Calculated properties

According to PBE, a neutral Nb_Cu center in sulvanite-type copper niobium sulfide (32 atoms per supercell) has a net spin moment of the cell of 1.948 μB and a largest spin moment on one atom of 0.954 μB.
At the r2SCAN level, a Si₃As₃N(0001) slab (space group P6₃/m) (9.6 Å thick layer) shows a surface energy of 0.13 J/m².
According to PBEsol, Al2AsP (space group P21/m) has a hole mass (harmonic mean over directions) of 0.280 m_e, a shear modulus (Hill average) of 38.12 GPa, a Young's modulus (Hill average) of 96.97 GPa, a highest zone-centre vibration of the computed cell of 420.2 cm⁻¹, an energy of mixing from AlP and AlAs in the R-3m structure of 10.37 meV/atom and a Poisson's ratio (Hill average) of 0.272.
At the WC level, a ZrTi₂N₃(101̄0) slab (space group P3̄m1) (5.3 Å thick layer) shows a calculated band gap of 0.00 eV.
According to r2SCAN, a neutral Al vacancy (next to 8 Al and 4 Cu) in Al2Cu (space group Cmcm) (36-atom cell, Al-rich) has a defect formation energy of 0.50 eV.
At the HSEsol level, a (101) film of Bi2O2Te (about 8 Å thick (on the ordered crystal's own axes), with Sb for the outermost Bi) shows an electron affinity of 3.77 eV.
According to LDA, the (10-10) surface of Nb2GaC (space group P63/mmc) (8.0 Å film) has a mean distance to the nearest neighbour of 2.258 Å, a distance between the film's outermost nuclei of 6.807 Å and a shortest distance between two atoms of 2.097 Å.
According to PBEsol, cesium tetrafluorobromate (space group Immm) has a lattice constant a of 5.598 Å, a lattice constant b of 6.934 Å and a lattice constant c of 12.19 Å.
At the EAM (force field) level, CoPdNi (space group P3m1) shows a volume of 12.6 Å³ per atom.
According to GW (G₀W₀@PBE), TiBr₂Cl₂ (space group C2) has a calculated band gap of 3.88 eV.
At the LDA level, the (11-20) surface of SrGaAl2As (space group P3m1) (6.4 Å film) (remark: doubtful: it includes the strain energy of another functional's geometry) shows a surface energy of 0.82 J/m².
According to rev-vdW-DF2, a nanosheet of boron phosphide (space group P6₃/mmc) (5L) has an electron affinity of 5.29 eV.
According to PBEsol, a ReGe₂(100) slab (space group C2/m) (12.0 Å thick layer) has a work function of 4.69 eV.
At the r2SCAN level, a Zn_Al center (site 2 of 2) in InAl₂N₃ (space group Cmc2₁) (1 out of 8) shows a calculated widest gap near the Fermi level of 1.950 eV and a calculated gap between filled and empty levels of 0.000 eV.
At the revPBE level, Nb₃W₃C₅ (space group Cm) shows a density of states within about 0.4 eV of the Fermi level of 0.421 states/eV per atom.
According to AM05, a neutral Geᵢ center in zinc-blende SiGe (Ge-rich environment, 32 atoms per supercell) has a defect formation energy of 3.01 eV.
At the r2SCAN level, a molybdenum nickel boride(010) slab (space group Immm) (9.0 Å thick layer) shows a work function of 5.15 eV.
At the HSE06 level, a cubic scandium nitride(110) slab (16.0 Å thick layer) shows an electron affinity of 2.79 eV.
At the PBEsol level, Ag₂InGaTe₄ (space group I4̄) shows a bulk modulus of 47 GPa.
According to r2SCAN, In₃AlGa₂N₆ (space group P31m) has a bulk modulus of 163 GPa.
According to PET-MAD-S 1.6 (machine-learned potential), a WMoN₂(100) slab (space group Pnnm) (4.9 Å thick layer) has a surface energy of 1.98 J/m².
According to PBE+D3(BJ), ZnAl₂SiO₆ (space group P3̄m1) has a lattice constant a of 2.912 Å and a lattice constant c of 14.02 Å.
According to HSE03, an Al_Ge center (next to 2 S and 1 Se) in a sheet of Ge₂SSe (with 12.5% aluminum) has a calculated widest gap near the Fermi level of 0.426 eV and a calculated gap between filled and empty levels of 0.000 eV.
According to PBEsol, Ti₃VCo₈Sn₄ (space group Pm3̄m) (remark: doubtful) has an energy of formation of -0.35 eV per atom.